Calculated properties

h-BN-like AlN with 25% Sc substitution on the cation sublattice, layers constrained to be planar (wz (0001) in-plane lattice, ε$_∥$ = +3%, 1 SQS, Al$_{36}$Sc$_{12}$N$_{48}$) was studied in r²SCAN+rVV10, where its mean Bader charge of Al equals 2.52 e, its mean Bader charge of Sc equals 1.87 e and its mean Bader charge of N equals -2.36 e. Within PBEsol on r²SCAN+rVV10 geometries, rutile-type TiO$_2$ with 1 substitutional Ca on the Ti sublattice and 1 vacancy on the O sublattice per 16-formula-unit cell (lowest arrangement found, stress-free, space group Fmm2, the ideal rutile cell's axes a ≤ b) (remark: not checked against measurements; the rutile cell can't hold a distortion that may lower it) is found to have a mean Born effective charge of Ti along a of 5.69 e, a mean Born effective charge of Ti along b of 5.69 e, a mean Born effective charge of Ti along c of 6.99 e, a mean Born effective charge of Ca along a of 2.53 e, a mean Born effective charge of Ca along b of 2.53 e and a mean Born effective charge of Ca along c of 2.96 e. Within r²SCAN-D4//ωB97X-D3(BJ), the gas-phase ion-pair formation e⁻ + RhMeF → RhF⁻ + CH3⁺ + e⁻ (remark: not checked against measurements; a ground state's spin is unsure; an electronic state is unsure) is found to have a thermochemical threshold energy at 0 K of 11.00 eV. the gas-phase reaction WOCl4 + SiH4 → W(O)HCl3 + SiH3Cl was studied in CCSD(T)//PBE0-D3(BJ) (remark: not checked against measurements), where its activation enthalpy at 298 K (one step, from separated reactants) equals 79.7 kJ/mol. the conversion of surface-bound MoO$_2$Br$_2$ and AlH$_3$ into surface-bound AlH$_3$Br and MoO$_2$Br on Mo(110) was studied in harmonic transition-state theory on RPBE//rev-vdW-DF2 (remark: the path may rise further; only an estimate, as no saddle converged), where its log10 of the forward rate constant in s⁻¹ (200 °C, per site at unit coverages) equals 3.2, its log10 of the forward rate constant in s⁻¹ (300 °C, per site at unit coverages) equals 4.7 and its log10 of the forward rate constant in s⁻¹ (400 °C, per site at unit coverages) equals 5.8. a Si dangling bond (backed by three N) near the interface of Si3N4 on GaN(1-100) (5.0 Å into the amorphous Si3N4 from interface 2, total charge 0, reaction: Si• + H2 → Si-H + H) was studied in LC-ωPBE (remark: one path at one site in one model; the bonds that change differ from those named; the released atom ends up bonded, not free; an end point may not be fully relaxed; not checked against measurements), where its forward barrier equals 0.44 eV. the gas-phase dissociation Nb(NtBu)H → Nb(NtBu) + H was studied in ωB97M-V//ωB97X-D3(BJ) (remark: not checked against measurements), where its bond dissociation energy at 0 K equals 2.89 eV. Si in place of Hf paired with a vacancy of O at the 180° domain wall on (010) in polar orthorhombic (Pca21) Hf0.5Zr0.5O2 (with the tetragonal pattern reversed and the polar layers in register, which is locally Pbca, cations ordered in planes that alternate along c, charge 0, defect at (0, 0, 0) and (0.25, -0.25, 0.25) of the non-polar parent's cell, 3-fold O site, one defect per 53 Å² of wall, wall moving with oxygen crossing the cation plane) was studied in HSE06 on r²SCAN+rVV10 geometries (remark: not checked against measurements; the defect partly reverses its neighbours; a lower path may be missing; an upper bound), where its barrier for the wall to step through the defect (easier direction) equals 0.433 eV, its barrier for the wall to step through the defect (harder direction) equals 1.005 eV, its highest overall climb for the wall to pass the defect (easier direction) equals 1.782 eV and its highest overall climb for the wall to pass the defect (harder direction) equals 1.783 eV. Within GGA-PBEsol, $\mathrm{Al_{C}}$ in 4H-carborundum (4H, hexagonal C site, charge state -1) (remark: from a small supercell, whose images affect the defect strongly) is found to have a distance from Al to Si (the 3 nearest Si) of 2.17 Å, a stretching force constant between Al and Si (the 3 nearest Si) of 16.8 eV/Å², a distance from Al to Si (the 4th nearest Si) of 2.20 Å and a stretching force constant between Al and Si (the 4th nearest Si) of 15.0 eV/Å². $\mathrm{Sn_{Si}}$ in sinoite (disilicon dinitride oxide) (total magnetization (μB): 0 for q = 0, 1 for q = -1) was studied in HISS (remark: one charge is never the lowest (negative U); such values missed their lab check), where its relaxation energy (charge 0, from the geometry of charge -1) equals 1.97 eV and its relaxation energy (charge -1, from the geometry of charge 0) equals 1.75 eV. Within DFT-LDA, 4L-MoSe$_2$ (AbA BcB CaC AcA) (site order: bottom to top, uppercase = anion) (remark: not checked against measurements) is found to have a spacing between the facing atomic planes of layers 1 and 2 (from the bottom) of 3.041 Å, a spacing between the facing atomic planes of layers 2 and 3 (from the bottom) of 3.046 Å and a spacing between the facing atomic planes of layers 3 and 4 (from the bottom) of 3.046 Å. Within r²SCAN ΔSCF, the $\mathrm{W_{In}}$–$\mathrm{Mg_{Zn}}$ complex in monoclinic InGaZnO$_4$ (indium gallium zinc oxide) in #10 (Ga and Zn ordered in rows, charge +3, on the In site with 6 O at 2.15 to 2.21 Å, atom: O with 1 W at 1.88 Å, 1 Mg at 2.09 Å and 1 In at 2.32 Å, 1.9 Å from the defect) (remark: such values missed their lab check) is found to have a core-level O 1s binding-energy shift (relative to the same site in the perfect crystal) of 1.59 eV, a core-level O 1s binding-energy shift (relative to the mean over O's sites in the perfect crystal) of 1.35 eV, an initial-state part of the O 1s shift (relative to the same site in the perfect crystal) of 1.72 eV and a final-state (screening) part of the O 1s shift (relative to the same site in the perfect crystal) of -0.13 eV. an isolated neutral H–Cs atom pair (spin-polarized (unrestricted), lowest state found) was studied in scalar-relativistic r²SCAN (remark: spin-contaminated, so the true ground state's may differ), where its net number of unpaired spins (0.05 Å apart) equals 0.00, its net number of unpaired spins (0.07 Å apart) equals 0.00, its net number of unpaired spins (0.1 Å apart) equals 0.00, its net number of unpaired spins (0.125 Å apart) equals 0.00, its net number of unpaired spins (0.15 Å apart) equals 0.00 and its net number of unpaired spins (0.25 Å apart) equals 0.00. gaseous Co(SiH2Cl)(tmeda)Cl (tmeda: tetramethylethylenediamine) was studied in ωB97M-V//ωB97X-D3(BJ), where its ground-state spin multiplicity equals 4. the gas-phase dissociation Rh(OMe)3⁻ → Rh(OMe)2 + OCH3⁻ was studied in ωB97M-V//ωB97X-D3(BJ) (remark: not checked against measurements), where its dissociation energy at 0 K equals 2.64 eV. a substrate-free ZrO$_2$ film 5 cation layers thick, cut parallel to the (111) plane of the non-polar Pbcn crystal (hkl for a 5.0 × 5.6 × 5.2 Å cell, adsorbate-free, in-plane cell optimized, areas quoted as cleaved) was studied in r²SCAN+rVV10 (remark: not checked against measurements; the Pbcn crystal isn't quite a minimum; the film left that phase as it relaxed, and what it became depends on the search), where its spacing between cation layers 1 and 2 (counted from the surface, mean of both faces) equals 3.510 Å and its spacing between cation layers 2 and 3 (counted from the surface, mean of both faces) equals 3.521 Å. Within r²SCAN+rVV10, an isolated Ni atom on suspended defect-free graphene, strained 6% biaxially in tension (remark: not checked against measurements) is found to have a barrier to pass through the sheet from where it lands of 2.86 eV. An O atom (bonded to 2 Hf at 1.96 to 1.97 Å with an angle of 132°; 0.8 Å from the defect's centre; 2.8 Å into the amorphous HfO2 from the electrode's outer plane) at an O vacancy (2.1 Å into the amorphous HfO2 from the electrode's outer plane) in a stack of amorphous HfO2 between TiN(001) electrodes with 5.2 more O per nm² was studied in PBEsol ΔSCF on r²SCAN geometries (remark: atoms' shifts narrowly missed their lab check; one small model of the interface; the stack has a lower, rebuilt form; includes a wider rearrangement of the stack; atoms move off their sites; the oxide's binding energies are probably too high), where its core-level O 1s binding energy (from the Fermi level, calibrated to one measured line) equals 529.82 eV. Within GGA-PBEsol, the Y adatom on Al-terminated D019 Al3Y(10-11) (unreconstructed, termination with the lowest surface energy) (remark: the same calculation in r2SCAN missed its lab check on pure metals' adatoms; its lowest form is Y on Al's site plus Al adatom; this ideal face wouldn't be stable in equilibrium) is found to have a migration barrier (along [010]) of 0.67 eV, an activation energy of diffusion, formation plus migration (along [010], stoichiometric crystal at 300 °C) of 1.93 eV and a migration barrier counted from the lowest metastable state on its path (along [010]) of 0.36 eV. Within optB88-vdW//rev-vdW-DF2, SiI$_3$CH$_2$CHCH$_2$ dissociation into CH$_2$CHCH$_2$ and SiI$_3$ on the Si-terminated (011) surface of PtSi (lattice axes b < a < c) (remark: the same calculation in rev-vdW-DF2 missed its lab check; a much lower path may exist; only an estimate, as no saddle converged) is found to have an activation barrier from the adsorbed reactant of 1.41 eV and an energy of the transition state relative to the gas-phase reactant of -0.68 eV. the gas-phase reaction [Pb(NEt2)2]2 → 2 Pb(NEt2)2 was studied in a collision-limit estimate on ωB97M(2)//PBE0-D3(BJ) (remark: not checked against measurements), where its log10 of an upper bound on the high-pressure rate constant in s⁻¹ (200 °C) equals 4.9, its log10 of an upper bound on the high-pressure rate constant in s⁻¹ (300 °C) equals 7.7 and its log10 of an upper bound on the high-pressure rate constant in s⁻¹ (400 °C) equals 9.6. Within r2SCAN meta-GGA, $\mathrm{As_{Si}}$ in diamond cubic elemental silicon (charge-state-specific ground-state geometry) is found to have an isotropic principal value of the elastic dipole (positive if it expands the crystal) (charge +1, Fermi level at the valence band top) of 1.5 eV. CH$_3$C(C)CCCH$_3$_ads on ruthenium (10$\bar{1}$1) was studied in rev-vdW-DF2, where its net Bader charge on the adsorbate equals -0.98 e, its work function change on adsorption (one adsorbate per 0.93 nm²) equals -0.78 eV and its highest harmonic wavenumber of the adsorbate equals 3022 cm-1. Within transition-state theory on optB88-vdW//r²SCAN+rVV10, the reaction O-H* + HfCl4 → O-HfCl3* + HCl at a full inhibitor layer of butylphosphonic acid (bound by BuPO3H2 + OH* → PC4H10O3* + H2O; 3.4 per nm²), less one molecule per cell, on amorphous TiO2 with 4.1 OH per nm² (1.46 nm² cell, gas at 10 Pa) (remark: not checked against measurements; from a constrained structure, not a true saddle; one patch of a glass that a learned potential made; the products lie above the transition state; the reference layer relaxed to a lower form; with estimated vibrations) is found to have a log10 of the net rate per site in s⁻¹, ignoring competing reactions (150 °C) of -12.9, a log10 of the net rate per site in s⁻¹, ignoring competing reactions (250 °C) of -7.7 and a log10 of the net rate per site in s⁻¹, ignoring competing reactions (350 °C) of -5.9. Within r2SCAN meta-GGA, Sb substituting for Si at the (114)[1-10] symmetric tilt grain boundary in C11b WSi2 (one solute atom per 0.82 nm²) (remark: not checked against measurements) is found to have a segregation energy from a substitutional site in bulk WSi2 (negative if bound) (most stable site) of -1.03 eV. Within scalar-relativistic r²SCAN, an isolated neutral Ge–Au atom pair (energetically most favorable electronic state identified) is found to have an energy of the next electron configuration found above the lowest (1.4 Å apart) of 0.98 eV. a Si dangling bond (backed by three O) near the interface of SiO2 on Si(110) (4.3 Å into the amorphous SiO2 from interface 2, total charge 0, reaction: Si• + H2 → Si-H + H) was studied in r2SCAN meta-GGA (remark: one path at one site in one model; the reactants have a lower arrangement; the same calculation in HSE06 missed its lab check), where its forward barrier equals 0.22 eV. Within r²SCAN+rVV10, polar orthorhombic (Pca21) Hf0.5Zr0.5O2 with Mg on 3.12% of the cation sites and compensating vacancies on 1.56% of the O sites (clamped to the polar phase's (001) plane at 0% biaxial strain, in its own lowest orientation, one quasi-random Zr16Hf15MgO63 cell) (remark: not checked against measurements) is found to have an energy relative to the polar Pca21 film of 0.0 meV per formula unit. Within LDA on r²SCAN+rVV10 geometries, a free-standing (011) film of 8 cation layers cut from polar orthorhombic (Pca21) HfO2 (polar axis c, at -1.5% biaxial strain, with 1 × (OH⁻ added on the positive face and H⁺ added on the negative face) per 36 Å² cell) (remark: not checked against measurements; rough, as the bare film leaves this phase) is found to have an energy change from the bare film (per pair of charges put on the faces, taking up H2O, negative if favorable) of -1.276 eV. Within B2GP-PLYP-D3(BJ)//ωB97X-D3(BJ), the reaction C$_2$HF$_5$(g) → C$_2$F$_5$(g) + H(g) (parent molecule: pentafluoroethane) (remark: not checked against measurements) is found to have a bond dissociation energy at 0 K of 4.29 eV. Within transition-state theory on ωB97M-V//r²SCAN+rVV10, the reaction SiH4(g) + Cl* → H* + SiH3Cl(g) (exchange with a surface group; the two bonds swap partners) at a surface Ge atom on Ge(110) surface with Cl termination (surface cell area 1.36 nm²) (remark: not checked against measurements; includes the strain of a crowded layer) is found to have a log10 of the rate of crossing the barrier in s⁻¹ (from the gas at 1 Torr, per free site, 300 °C) of -13.8, a log10 of the rate of crossing the barrier in s⁻¹ (from the gas at 1 Torr, per free site, 400 °C) of -11.4, a log10 of the rate of crossing the barrier in s⁻¹ (from the gas at 1 Torr, per free site, 500 °C) of -9.5, a log10 of the rate constant of crossing the barrier in s⁻¹ (from the adsorbed state, 300 °C) of -7.2 and a log10 of the rate constant of crossing the barrier in s⁻¹ (from the adsorbed state, 400 °C) of -4.7. An O atom (bonded to 2 In and 1 Zn; 2.49 Å from the defect) at an O vacancy (charge +2; the missing O was bonded to 3 In; nearest metals In at 2.3 Å, In at 2.5 Å, In at 3.0 Å, In at 3.2 Å and In at 3.3 Å) in amorphous In-Ga-Zn oxide (In:Ga:Zn = 5:1:6) was studied in HSE06 on r²SCAN geometries (remark: such values missed their lab check; a learned potential made the glass; includes a lasting rearrangement of the glass), where its quadrupole coupling C_Q of ¹⁷O equals 5.60 MHz.